r²SCAN-D4/SMD//B3LYP-D4 gives the Si–O cleavage reaction Si(CH$_3$)$_2$(OH)–OSiH$_3$ + HF + HCl in water (cluster model of low-k OSG) (microsolvated by 3 additional H2O, c(preassociated etchant) = 1 mol/L, competing associative path, not the lowest path found) (remark: this method missed its lab check) a ΔG‡ at 25 °C (maximum rise in G from the reactants or any prior minimum) of 65.8 kJ mol⁻¹.
LC-ωPBE-D3(BJ)/SMD//B3LYP-D4 gives the Si-Si bond rupture of SiF$_2$-Si under attack by OH⁻ (with N(CH$_3$)$_4$⁺) in aqueous solution, on an edge of a ten-atom cage of silicon with H caps, as on a (100) face (cluster model) (microsolvated by 3 additional H2O, c(preassociated etchant) = 1 mol/L, associative path) (remark: this method missed its lab check; rough, as its top isn't a saddle) a ΔG‡ at 25 °C (maximum rise in G from the reactants or any prior minimum) of 37.3 kJ mol⁻¹ and a decadic logarithm of the Eyring–Polanyi rate per bond in s⁻¹ at 25 °C with the pre-formed etchant complex at 1 mol dm⁻³ of 6.3.
LC-ωPBE-D3(BJ)/SMD//B3LYP-D4 predicts that the cleavage of the Sn–O bond by aqueous F⁻ in the SnF$_3$-OSn(OH)$_3$ cluster model of SnO$_2$ (1 M etchant, 3 more waters treated explicitly, bond from the metal to the incoming group forms first) (remark: this method missed its lab check; rough, as its top isn't a saddle; the metal has fewer neighbors than in many solids, so may react far more easily than its film; the metal may hold too few waters; ωB97M-V's barriers on metals are below measured ones; forms with a further bridge, which can be much lower, were left out) has a ΔG‡ at 25 °C (maximum rise in G from the reactants or any prior minimum) of 81.0 kJ mol⁻¹ and a log10 of the pseudo-first-order Eyring rate constant per bond in s⁻¹ at 25 °C and 1 mol/L etchant of -1.4.
r²SCAN-D4/SMD//B3LYP-D4 predicts that the aqueous cleavage of the Si-O bond of SiF-O at a bridgehead of the cage Si(OSiH2O)3SiH (a cluster model of SiO2) by F⁻ (3 extra explicit H2O, [etchant] = 1 M, associative pathway) (remark: this method missed its lab check) has a ΔG‡ at 25 °C (maximum rise in G from the reactants or any prior minimum) of 45.2 kJ mol⁻¹ and a log10 of the pseudo-first-order Eyring rate constant per bond in s⁻¹ at 25 °C and 1 mol/L etchant of 4.9.
PBE0-D3(BJ)/SMD//B3LYP-D4 gives the Si-Si bond oxidation step with ClO⁻(aq) for SiHF-Si on a (100)-like edge of a ten-atom cage cluster cut from bulk Si and terminated with H (3 additional explicit water molecules, 1 M etchant, single-step oxidation, alternative to the lowest pathway found) (remark: this method missed its lab check; only the oxidant's O transfer was searched, and its Cl transfer may be much faster) a ΔG‡ at 25 °C (maximum rise in G from the reactants or any prior minimum) of 49.3 kJ mol⁻¹.
r²SCAN-D4/SMD//B3LYP-D4 gives NH$_2$O⁻-induced Si–Si bond breaking in water at a Si(OH)$_2$-Si edge position of the H-passivated Si10 cage mimicking Si(100) (3 extra explicit H2O, [etchant] = 1 M, associative pathway) (remark: this method missed its lab check) a ΔG‡ at 25 °C (maximum rise in G from the reactants or any prior minimum) of 43.6 kJ mol⁻¹ and a log10 of the pseudo-first-order Eyring rate constant per bond in s⁻¹ at 25 °C and 1 mol/L etchant of 5.1.
ωB97M-V/SMD//B3LYP-D4 predicts that the HF-mediated splitting of the Hf–O bond in the Hf(OSiH$_3$)$_2$(OH)-OSiH$_3$ cluster model of hafnium silicate in aqueous media (1 M etchant, 3 more waters treated explicitly, bond from the metal to the incoming group forms first) (remark: this method missed its lab check; the metal has fewer neighbors than in many solids, so may react far more easily than its film; the metal may hold too few waters; ωB97M-V's barriers on metals are below measured ones; forms with a further bridge, which can be much lower, were left out) has a ΔG‡ at 25 °C (maximum rise in G from the reactants or any prior minimum) of 60.3 kJ mol⁻¹ and a log10 of the pseudo-first-order Eyring rate constant per bond in s⁻¹ at 25 °C and 1 mol/L etchant of 2.2.
r²SCAN-D4/SMD//B3LYP-D4 predicts that the aqueous cleavage of the Zr-O bond of Zr(OH)3-OZr(OH)3 (a cluster model of ZrO2) by NH2OH (by its O) (3 further explicit waters, etchant at 1 mol/L, a path on which the metal first binds the new group) (remark: this method missed its lab check; the metal has fewer neighbors than in many solids, so may react far more easily than its film; the metal may hold too few waters; ωB97M-V's barriers on metals are below measured ones; forms with a further bridge, which can be much lower, were left out) has a ΔG‡ at 25 °C (maximum rise in G from the reactants or any prior minimum) of 48.0 kJ mol⁻¹ and a log10 of the pseudo-first-order Eyring rate constant per bond in s⁻¹ at 25 °C and 1 mol/L etchant of 4.4.
LC-ωPBE-D3(BJ)/SMD//B3LYP-D4 gives the aqueous cleavage of the Si-Ge bond of Si(OH)3-Ge(SiH3)3 (a cluster model of SiGe) by water (3 further explicit waters, in pure water, associative path) (remark: this method missed its lab check; ωB97M-V's barriers for Ge and SiGe are far above those from measured etch rates) a ΔG‡ at 25 °C (maximum rise in G from the reactants or any prior minimum) of 69.0 kJ mol⁻¹ and a log10 of the pseudo-first-order Eyring rate constant per bond in s⁻¹ at 25 °C in pure water of 0.7.
PBE0-D3(BJ)/SMD//B3LYP-D4 predicts that the oxidation of the Si–Ge bond in SiH(GeH$_3$)$_2$-GeH$_3$ (a cluster model of SiGe) by aqueous H$_2$O$_2$ in the presence of HCl (concerted oxidation pathway, 3 extra explicit waters, 1 mol L⁻¹ pre-associated etchant) (remark: this method missed its lab check; another saddle is lower in this method; ωB97M-V's barriers for Ge and SiGe are far above those from measured etch rates) has a ΔG‡ at 25 °C (maximum rise in G from the reactants or any prior minimum) of 133.4 kJ mol⁻¹ and a decadic logarithm of the Eyring–Polanyi rate per bond in s⁻¹ at 25 °C with the pre-formed etchant complex at 1 mol dm⁻³ of -10.6.
PBE0-D3(BJ)/SMD//B3LYP-D4 predicts that the aqueous oxidation of the Si-H bond of Si-H at a corner of a ten-atom cage cut from silicon and capped with H, as on a (111) face (a cluster model of silicon) by ClO⁻ (3 further explicit waters, etchant at 1 mol/L, an alternative to the lowest path found, one-step oxidation) (remark: this method missed its lab check; only the oxidant's O transfer was searched, and its Cl transfer may be much faster) has a ΔG‡ at 25 °C (maximum rise in G from the reactants or any prior minimum) of 81.3 kJ mol⁻¹.
ωB97M-V/C-PCM//B3LYP-D4 predicts that hydrolysis of the Si–O bond in the SiO$_2$ cluster model Si(OH)F$_2$-OSiH$_3$ by H2O in aqueous solution (associative pathway in pure water, 4 extra explicit H2O) (remark: this method missed its lab check) has a ΔG‡ at 25 °C (maximum rise in G from the reactants or any prior minimum) of 55.0 kJ mol⁻¹ and a log10 of the pseudo-first-order Eyring rate constant per bond in s⁻¹ at 25 °C in pure water of 3.2.
PBE0-D3(BJ)/SMD//B3LYP-D4 gives the wet-etch step in which HF in water breaks the Ge-O bond of Ge(OH)$_3$-OSiH$_3$ (cluster model of the oxide formed on SiGe) (6 extra explicit H2O, [etchant] = 1 M, associative pathway) (remark: this method missed its lab check) a ΔG‡ at 25 °C (maximum rise in G from the reactants or any prior minimum) of 39.9 kJ mol⁻¹ and a log10 of the pseudo-first-order Eyring rate constant per bond in s⁻¹ at 25 °C and 1 mol/L etchant of 5.8.
ωB97M-V/C-PCM//B3LYP-D4 gives the aqueous-phase hydrolysis of the Al-P linkage by H$_3$O⁺ in the Al(OH)$_2$(H$_2$O)-PH$_2$ cluster representing AlP (extra explicit H2O: 3, etchant: 1 mol/L, reaction type: hydrolysis) (remark: this method missed its lab check; the metal has fewer neighbors than in many solids, so may react far more easily than its film; the metal may hold too few waters; ωB97M-V's barriers on metals are below measured ones) a ΔG‡ at 25 °C (maximum rise in G from the reactants or any prior minimum) of 39.1 kJ mol⁻¹ and a log10 of the pseudo-first-order Eyring rate constant per bond in s⁻¹ at 25 °C and 1 mol/L etchant of 5.9.
ωB97M-V/SMD//B3LYP-D4 gives the aqueous cleavage of the Si-Si bond of SiH(OSiH3)2-SiH3 (a cluster model of silicon's native oxide) by OH⁻ with N(CH3)4⁺ (microsolvated by 3 additional H2O, c(preassociated etchant) = 1 mol/L, associative path) (remark: this method missed its lab check) a ΔG‡ at 25 °C (maximum rise in G from the reactants or any prior minimum) of 28.9 kJ mol⁻¹ and a decadic logarithm of the Eyring–Polanyi rate per bond in s⁻¹ at 25 °C with the pre-formed etchant complex at 1 mol dm⁻³ of 7.7.
ωB97M-V/C-PCM//B3LYP-D4 predicts that the hydrolysis of the Si-Si bond in Si(SiH$_3$)(OH)$_2$-SiH$_3$ (a cluster model of silicon) in aqueous solution (associative mechanism in pure water, 6 extra explicit H2O, alternative to the lowest-energy path found) (remark: this method missed its lab check) has a ΔG‡ at 25 °C (maximum rise in G from the reactants or any prior minimum) of 93.8 kJ mol⁻¹.
LC-ωPBE-D3(BJ)/SMD//B3LYP-D4 gives the aqueous cleavage of the Si-Si bond of SiH(OH)2-SiH3 (a cluster model of silicon) by water (helped by H3PO4) (3 further explicit waters, etchant at 1 mol/L, direct path with no adduct) (remark: this method missed its lab check) a ΔG‡ at 25 °C (maximum rise in G from the reactants or any prior minimum) of 116.3 kJ mol⁻¹ and a log10 of the pseudo-first-order Eyring rate constant per bond in s⁻¹ at 25 °C and 1 mol/L etchant of -7.6.
LC-ωPBE-D3(BJ)/SMD//B3LYP-D4 predicts that the cleavage of the Ti–O bond by aqueous HF$_2$⁻ in the Ti(OH)$_3$-OTi(OH)$_3$ cluster model of TiO$_2$ (1 M etchant, 6 more waters treated explicitly, bond from the metal to the incoming group forms first) (remark: this method missed its lab check; a lower path may exist; the metal has fewer neighbors than in many solids, so may react far more easily than its film; the metal may hold too few waters; ωB97M-V's barriers on metals are below measured ones; forms with a further bridge, which can be much lower, were left out) has a ΔG‡ at 25 °C (maximum rise in G from the reactants or any prior minimum) of 29.0 kJ mol⁻¹ and a log10 of the pseudo-first-order Eyring rate constant per bond in s⁻¹ at 25 °C and 1 mol/L etchant of 7.7.
ωB97M-V/C-PCM//B3LYP-D4 predicts that aqueous-phase HF attack cleaving the Ge–N linkage of the GeF$_3$-NH$_2$ cluster representing an oxidized germanium nitride surface (3 extra explicit H2O, [etchant] = 1 M, associative pathway) (remark: this method missed its lab check) has a ΔG‡ at 25 °C (maximum rise in G from the reactants or any prior minimum) of 96.2 kJ mol⁻¹ and a log10 of the pseudo-first-order Eyring rate constant per bond in s⁻¹ at 25 °C and 1 mol/L etchant of -4.1.
ωB97M-V/SMD//B3LYP-D4 predicts that OH⁻-induced rupture of the Ge–Ge bond in the model germanium cluster GeH(GeH$_3$)(OH)-GeH$_3$ in water with N(CH$_3$)$_4$⁺ present (microsolvated by 3 additional H2O, c(preassociated etchant) = 1 mol/L, associative path) (remark: this method missed its lab check; ωB97M-V's barriers for Ge and SiGe are far above those from measured etch rates) has a ΔG‡ at 25 °C (maximum rise in G from the reactants or any prior minimum) of 67.1 kJ mol⁻¹ and a decadic logarithm of the Eyring–Polanyi rate per bond in s⁻¹ at 25 °C with the pre-formed etchant complex at 1 mol dm⁻³ of 1.0.
r²SCAN-D4/SMD//B3LYP-D4 gives the cleavage of the Si–Ge bond by aqueous HF$_2$⁻ in the Si(GeH$_3$)(OH)$_2$-GeH$_3$ cluster model of SiGe (2 extra explicit H2O, [etchant] = 1 M, associative pathway) (remark: this method missed its lab check; ωB97M-V's barriers for Ge and SiGe are far above those from measured etch rates) a ΔG‡ at 25 °C (maximum rise in G from the reactants or any prior minimum) of 45.0 kJ mol⁻¹ and a log10 of the pseudo-first-order Eyring rate constant per bond in s⁻¹ at 25 °C and 1 mol/L etchant of 4.9.
PBE0-D3(BJ)/SMD//B3LYP-D4 gives the reaction of H$_3$PO$_4$ with YF$_2$(H$_2$O)–OY(OH)$_2$(H$_2$O) (model compound for Y$_2$O$_3$) that cleaves the Y–O linkage in aqueous solution (with 3 more explicit water molecules and 1 mol dm⁻³ etchant, entering group attaches to the metal first, not the most favourable route found) (remark: this method missed its lab check; the metal has fewer neighbors than in many solids, so may react far more easily than its film; the metal may hold too few waters; ωB97M-V's barriers on metals are below measured ones; forms with a further bridge, which can be much lower, were left out) a ΔG‡ at 25 °C (maximum rise in G from the reactants or any prior minimum) of 32.4 kJ mol⁻¹.
LC-ωPBE-D3(BJ)/SMD//B3LYP-D4 predicts that the aqueous cleavage of the Ge-Ge bond of Ge(OGeH3)2(GeH3)-GeH3 (a cluster model of germanium under its native oxide) by HF2⁻ (3 further explicit waters, etchant at 1 mol/L, direct path with no adduct) (remark: this method missed its lab check; ωB97M-V's barriers for Ge and SiGe are far above those from measured etch rates) has a ΔG‡ at 25 °C (maximum rise in G from the reactants or any prior minimum) of 141.1 kJ mol⁻¹ and a log10 of the pseudo-first-order Eyring rate constant per bond in s⁻¹ at 25 °C and 1 mol/L etchant of -11.9.
ωB97M-V/SMD//B3LYP-D4 gives the reaction of H$_3$PO$_4$ with Si(OH)$_3$–OSiH$_3$ (model compound for SiO$_2$) that cleaves the Si–O linkage in aqueous solution (4 added explicit waters, c(etchant) = 1 mol/L, associative path instead of the lowest path located) (remark: this method missed its lab check) a ΔG‡ at 25 °C (maximum rise in G from the reactants or any prior minimum) of 75.6 kJ mol⁻¹.